According to LAK on r2SCAN geometries, a Ga atom (bonded to 4 O; 3.31 Å from the defect) at an O vacancy holding two H (charge +2; as one H on metal and a hydroxyl; the missing O was bonded to 2 In and 1 Ga; nearest metals Ga at 1.7 Å, In at 2.3 Å, In at 2.9 Å, In at 3.3 Å and Zn at 3.4 Å) in amorphous InGaZnO_x (In/Ga/Zn molar ratio 3/1/1) (remark: such values missed their lab check; a learned potential made the glass; includes a lasting rearrangement of the glass) has a quadrupole coupling C_Q of ⁷¹Ga of -16.6 MHz. According to r2SCAN+rVV10, a B interstitial defect in ordered AlSb₀.₇₅As₀.₂₅ (P4̄3m, no. 215) (chemically ordered alloy) has a distance from the B atom to its nearest neighbour, Al (charge +1) of 2.01 Å, a distance from the B atom to its nearest neighbour, Al (charge 0) of 2.05 Å and a distance from the B atom to its nearest neighbour, As (charge -1) of 1.98 Å. At the HISS level, interstitial hydrogen near the Al₂O₃/Ge(001) heterointerface (0.5 Å into the amorphous Al2O3 from interface 2, the lower (001) face of Ge against Al2O3, bonded to 1 O at charge +1, bonded to 1 O at charge -1, Fermi level at the VBM of Ge, against H2 molecules) (remark: one site in one model; the H stays a proton, with its electrons on the stack's own atoms; not converged with the cell's size; not checked against measurements) shows a formation energy (charge -1) of 0.79 eV. According to r²SCAN, a Zn atom (bonded to 4 O; 3.56 Å from the defect) at an O vacancy holding one H (charge +1; as H on metal; the missing O was bonded to 2 In and 2 Zn; nearest metals Zn at 1.9 Å, Zn at 2.2 Å, In at 2.4 Å, In at 2.4 Å and Zn at 3.1 Å) in a-InZnO (In:Zn = 1:3) (remark: not checked against measurements; a learned potential made the glass; without the cell's charged background, about 0.2 eV higher per unit of positive charge; with the core hole its sign may differ) has an initial-state Zn 1s binding-energy shift (relative to its element's mean in the defect-free film) of -0.01 eV and an initial-state Zn 1s binding-energy shift (relative to the same atom without the defect) of 0.06 eV. At the r2SCAN on HSE06 geometries level, In on Ga's site next to Mn on Ga's site in wurtzite GaN (P63mc) (charge 0, spin 2, about Cs symmetry, nucleus: Ga with 4 N at 1.94 to 1.95 Å, 3.15 Å from the atom with the most spin, mean of 2 alike) shows a quadrupole coupling eQVzz/h of ⁶⁹Ga of -2.46 MHz and a net spin on the atom (in its Voronoi cell) of 0.011 electrons. According to r2SCAN molecular dynamics, one impact of a neutral 75 eV Ar atom on adsorbate-free Cu(111) (normal incidence, aimed 0.1 Å from the center of the widest gap in the top layer, impact parameters 1.36 and 1.47 Å to two top-layer Cu atoms, slab temperature 0 K, depth measured from the topmost host atom (negative above it)) (remark: one trajectory, not a mean) has a gain in potential energy (at 345.6 fs) of 20.19 eV and a gain in potential energy (at 387.5 fs) of 18.58 eV. At the DD-RSH-CAM level, vanadium (V, which isn't a vacancy) on Y's site in rhombohedral YOF (R-3m) shows a distance from the V atom to its nearest neighbour, O (charge +2) of 1.68 Å, a displacement of the V atom from the lattice site (charge +2) of 0.77 Å, a distance from the V atom to its nearest neighbour, O (charge +1) of 1.75 Å, a displacement of the V atom from the lattice site (charge +1) of 0.62 Å, a distance from the V atom to its nearest neighbour, O (charge 0) of 1.95 Å and a displacement of the V atom from the lattice site (charge 0) of 0.34 Å. At the LAK on r2SCAN geometries level, SiGe (F-43m) with Mg on 6.25% of the Si sites (1.5×10²¹ cm⁻³) (ordered alloy, periodic array of neutral dopants, at the undoped r2SCAN lattice, no spin-orbit coupling) (remark: the same calculation in HSE06 missed its lab check) shows an optical effective mass (undoped host with as many holes in rigid bands) of 0.405 m_e and a unscreened plasma energy (undoped host with as many holes in rigid bands) of 3.16 eV. According to ωB97M-V/SMD//B3LYP-D4, cleavage of Si-O in Si(C₆H₅)(OH)₂-OSiH₃ by H₃PO₄ in water, Si(C₆H₅)(OH)₂-OSiH₃ being a cluster model of either a low-k film or a silane monolayer (extra explicit waters: 3, etchant: 1 M, mechanism: associative) (remark: this method missed its lab check) has an electronic energy of the product complex relative to the separated reactants of -50.9 kJ/mol. At the LDA on r2SCAN+rVV10 geometries level, a slab model of the tetragonal HfO₂ (001) surface (P42/nmc, free-standing, 6 cation layers) (orientation given for a 3.6 × 3.6 × 5.2 Å bulk cell, each surface carrying 1 adsorbed HCl per 25 Å²) (remark: not checked against measurements; the film left that phase as it relaxed, and what it became depends on the search; sensitive to the arrangement of H) shows a magnitude of the difference between its faces' vacuum levels of 0.00 eV. At the RPBE//r2SCAN+rVV10 level, the reaction Sn* + 4 F* + TMEDA(g) → Sn vacancy + SnF4(TMEDA)(g) (TMEDA = tetramethylethylenediamine) at a top Sn atom (originally bonded to 5 O and 1 F) on rutile-structured SnO₂(110) after surface fluorination to 9.3 F/nm² (in-plane supercell area: 1.29 nm2) (remark: not checked against measurements; sensitive to the slab's thickness) shows an overall reaction energy per atom removed of 1.22 eV. According to r2SCAN with a full core hole, an O atom (neighbours Ga at 1.85 Å (which has 4 O), Ga at 1.95 Å (5 O), Ga at 1.96 Å (4 O)) in amorphous InGaZnO_x (In/Ga/Zn molar ratio 2/3/1) (undefected host, quenched structure no. 3, broadening width 1 eV, energies corrected to reproduce the experimental peak in ZnO) (remark: not checked against measurements; a learned potential made the glass) has a peak cross-section of the O K-edge absorption (1st of 3 peaks) of 1.10 Mb, a peak cross-section of the O K-edge absorption (2nd of 3 peaks) of 0.89 Mb and a peak cross-section of the O K-edge absorption (3rd of 3 peaks) of 0.68 Mb. According to HSE06 ΔSCF on r2SCAN geometries, the S-Bi pair (S(Ge)–Bi(Ge)) in Ge (at the measured lattice, charge +1, atom: S with 3 Ge at 2.40 Å, part of the defect) (remark: such values missed their lab check, which had only other elements; one k-point can split like atoms by about 0.3 eV) has a core-level S 2p binding-energy shift (relative to S on Ge's site at charge 0) of 0.18 eV. At the rev-vdW-DF2 level, the reaction Ru(acac)3* → Ru(CH3C(O)CC(CH3)O)(acac)2* + H* on Al-terminated RuAl(100) precovered with 11.2 H per nm² (1.61 nm² cell, acac: acetylacetonate) (remark: the barrier may be far too high, as the path may not begin at the reactant's lowest pose) shows a C-H distance in the transition state (breaking bond) of 1.49 Å, a magnitude of the transition state's imaginary frequency (rigid slab) of 1065 cm-1, a net Bader charge on the adsorbate in the transition state of -4.21 e and a zero-point correction to the forward barrier of -0.21 eV. At the HSE level, substitutional Pd on the Ga site in GaAs (ground-state structure at each charge state q) (remark: the spin is unsure) shows a change in formation energy at a hydrostatic volume change of -1.5% (charge +1, Fermi level at the valence band top) of -1 meV, a change in formation energy at a hydrostatic volume change of +1.5% (charge +1, Fermi level at the valence band top) of 0 meV, a change in formation energy at -2% biaxial strain in the (001) plane in the most favourable orientation (charge +1, Fermi level at the valence band top) of -5 meV, a change in formation energy at +2% biaxial strain in the (001) plane in the most favourable orientation (charge +1, Fermi level at the valence band top) of 10 meV, a change in formation energy at -1% strain under uniaxial stress along [110] in the most favourable orientation (charge +1, Fermi level at the valence band top) of 9 meV and a change in formation energy at +1% strain under uniaxial stress along [110] in the most favourable orientation (charge +1, Fermi level at the valence band top) of 3 meV. At the RPBE on rescaled r2SCAN geometries level, a free-standing 0.47 nm thick (110) film of TaN (Fm3̄m, no. 225) (3-layer slab at 300 K, current in the [001] direction) (remark: not checked against measurements; functionals differ widely on its moments) shows a ballistic conductance per width (Fermi level shifted by -0.2 eV) of 5.42 G₀/nm, a ballistic conductance per width (Fermi level shifted by -0.1 eV) of 5.69 G₀/nm, a ballistic conductance per width (Fermi level shifted by +0.1 eV) of 5.89 G₀/nm and a ballistic conductance per width (Fermi level shifted by +0.2 eV) of 5.59 G₀/nm.